Calculated properties

Q: What does DFT (LDA) give for B2 NaCl (Pm-3m)?
A: The hole effective mass (harmonic mean over directions) is 1.100 m_0.

Q: What does TPSS give for ZrPCl (P4̄m2)?
A: The hole effective mass (harmonic mean over directions) is 0.832 m_0.